Within DFT-PBEsol, Mn(Ti) (next to 9 Pd and 5 Ti) in tetragonal Ti3Pd5 [P4/mmm, no. 123] (1 out of 12) is found to have a D(E) averaged from about 0.4 eV below to about 0.4 eV above EF of 0.723 states/eV per atom, a spin polarization near the Fermi level of -3.21 %, a total magnetic moment per cell of 4.098 μ_B and a largest on-site spin moment of 3.751 μ_B.
tetragonal TaNi6In [P4/mmm, no. 123] was studied in DFT (r2SCAN), where its D(E) averaged from about 0.4 eV below to about 0.4 eV above EF equals 0.439 states/eV per atom.